Computed values

DFT (LDA) run on BaGaSiF [P4/nmm, #129], with the lattice vectors of BaAlSiF (remark: doubtful) finished: density of states within about 0.2 eV of the Fermi level = 0.131 states/eV per atom
hybrid DFT (HSE06) run on In2BSbAs2 [Imm2], +1% uniaxial strain along [100] finished: density of states within about 0.2 eV of the Fermi level = 0.043 states/eV per atom
DFT (LDA) run on Y₂Ni₂Sn intermetallic [Immm, #71], with the lattice vectors of Y₂Ni₂Al finished: density of states within about 0.2 eV of the Fermi level = 0.785 states/eV per atom
v2-sregTM run on 1T-ZrTe2 [P-3m1], +2% uniaxial strain along [11-20] finished: density of states within about 0.2 eV of the Fermi level = 0.256 states/eV per atom, mean Fermi velocity = 3.807 10⁵ m/s
optB88-vdW run on tin cadmium sulfide Sn₃CdS₄ [Pm3̄m, #221] finished: density of states within about 0.2 eV of the Fermi level = 0.148 states/eV per atom
DFT (LDA) run on CdTeSe2 [C2/m] finished: density of states within about 0.2 eV of the Fermi level = 0.158 states/eV per atom